Calculated properties

Q: What does r²SCAN give for a (001)-oriented surface of Ga2InMn12V9 (space group I4/mmm, No. 139)?
A: The surface energy is 1.78 J/m2.

Task: estimate the r²SCAN result for Ni6TeO6F6 (space group R-3, No. 148).
Answer: largest atomic moment 1.66 μB, magnetisation 0.00 T and lead of parallel spins over the best other order -22.6 meV per magnetic atom

Task: estimate the r²SCAN result for ZnTc2Si3 (space group P4/nmm, No. 129).
Answer: net magnetic moment 0.00 μB/atom

Q: What does HSE give for BiAuKRb (space group Ama2, No. 40)?
A: The calculated least direct gap is 1.60 eV and the calculated band gap with spin-orbit coupling is 1.34 eV.

Task: estimate the r²SCAN result for Nb2Rh2B3 (space group Cmcm).
Answer: formation energy -0.56 eV/atom

Q: What does r²SCAN+U give for TiLa3O6 (space group P-1, No. 2)?
A: The volume is 14.5 Å³/atom.

Q: What does PBEsol+DMFT at 600 K with a fixed double counting, paramagnetic give for Ni3Pd4Ag (space group P4/mmm) (double counting: fixed, bands: pbesol, kelvin: 600)?
A: The paramagnet's gap by DMFT is 0.0 eV, the mass enhancement by DMFT is 2.21, the electronic heat capacity coefficient γ by DMFT, per formula unit is 94.3 mJ/(mol K²), the paramagnet's largest lasting local moment along one axis by DMFT is 0.63 μB and the largest instantaneous local moment along one axis by DMFT is 1.07 μB.

Q: What does r²SCAN give for Th3ScP2O3N (space group P21/m, No. 11)?
A: The net magnetic moment is 0.00 μB/atom.

Q: What does r²SCAN+rVV10 give for PtSnS2 (space group Pc)?
A: The calculated least direct gap is 0.89 eV.

Q: What does r²SCAN give for defect chalcopyrite Ga2ZnSe4 (space group I-4, No. 82)?
A: The net magnetic moment is 0.00 μB/atom.

Q: What does r²SCAN give for TiSi (space group P213, No. 198)?
A: The net magnetic moment is 0.00 μB/atom.

Q: What does r²SCAN give for V2Fe2CoZnO10 (space group Pmn21, No. 31)?
A: The shear modulus is 41 GPa and the Young's modulus is 111 GPa.

Task: estimate the r²SCAN result for a (103)-oriented surface of Al2SiO5 (space group P42/mnm, No. 136).
Answer: surface energy 0.86 J/m2

Q: What does r²SCAN give for Nb2O3 (space group R-3, No. 148)?
A: The calculated band gap is 0.25 eV.

Q: What does r²SCAN+U give for SnMnCuLiO4 (space group I-4, No. 82)?
A: The bulk modulus is 89 GPa.

Task: estimate the r²SCAN+rVV10 result for Ir2B (space group Pmmn) (no spin).
Answer: volume 12.3 Å³/atom

Task: estimate the r²SCAN result for Ru2SrSi (space group P21/m, No. 11).
Answer: net magnetic moment 0.00 μB/atom

Q: What does r²SCAN+rVV10 give for HgAgBr3 (space group Pmn21, No. 31)?
A: The bulk modulus is 18 GPa.

Q: What does r²SCAN+rVV10 give for Zr2GeO6 (space group C2/c, No. 15)?
A: The formation energy is -3.18 eV/atom.

Task: estimate the r²SCAN result for MnAl3Ge (space group P1).
Answer: density 4.50 g/cm³, energy above competing phases 177 meV/atom, cohesive energy 3.58 eV/atom and states at Fermi level 0.38 per eV per atom

Task: estimate the r²SCAN result for V2SnO6 (space group P-31m, No. 162).
Answer: shear modulus 113 GPa and Young's modulus 291 GPa

Task: estimate the r²SCAN+U result for Fe2NiSiO6 (space group Pnma, No. 62).
Answer: largest atomic moment 3.85 μB, magnetisation 0.00 T and lead of parallel spins over the best other order -81 meV per magnetic atom

Q: What does r²SCAN give for In2NbO3 (space group P-1)?
A: The formation energy is -1.93 eV/atom.

Q: What does r²SCAN give for PtRhMg2 (space group Fm-3m, No. 225)?
A: The net magnetic moment is 0.00 μB/atom.

Q: What does r²SCAN give for a (110)-oriented surface of MnVLaB6 (space group Imm2, No. 44)?
A: The surface energy is 2.25 J/m2.

Task: estimate the r²SCAN+rVV10 result for MoGeSiP6 (space group P1, No. 1).
Answer: density 4.13 g/cm³, energy above competing phases 96 meV/atom and cohesive energy 4.21 eV/atom

Q: What does r²SCAN give for IrCd3O6 (space group P-31c, No. 163)?
A: The volume is 13.4 Å³/atom.

Q: What does r²SCAN+rVV10 give for Al5As4P (space group I-4m2)?
A: The density is 3.48 g/cm³, the energy above competing phases is 3 meV/atom and the cohesive energy is 4.08 eV/atom.

Task: estimate the r²SCAN+rVV10 result for InGeSe (space group R-3m, No. 166).
Answer: calculated band gap 0.40 eV

Q: What does r²SCAN+rVV10 give for WTiO5 (space group P-1, No. 2)?
A: The calculated band gap is 2.37 eV.

Task: estimate the r²SCAN+U result for AlScO3 (space group P63/mmc, No. 194).
Answer: density 3.85 g/cm³
As measured, AlScO3 (perovskite, Pnma) has a density of 4.28 g/cm³.

Task: estimate the r²SCAN result for LiKO2 (space group Cmc21, No. 36).
Answer: density 2.52 g/cm³ and cohesive energy 3.34 eV/atom